| Crystal | Space group | experiment | Functional | D_calc [g cm⁻³] | Mean nearest-neighbour distance [angstrom] | Unit-cell edge length a [angstrom] | ⟨dNN⟩ (K site, 4-fold coordination) [angstrom] |
|---|---|---|---|---|---|---|---|
| antifluorite K2Se | Fm-3m | density = 2.29 g/cm³, a = 7.68 Å (fluorite, X-ray diffraction) | DFT-PBEsol | 2.360 | 3.299 | 7.619 | 3.299 |